DFT results

Compound  Space group  Method  Result
tetragonal Li2Ba2GeSbS2  P-4m2  vdW-DF3-opt2  mean atomic volume 24.2 Å3/atom
monoclinic BaBi2O4  C2/c  Meep, on r2SCAN+rVV10 with the gap of HSE06  WGP ER (λ = 193 nm) 37.7 dB; TM transmittance of the wire-grid polarizer at 193 nm 29 %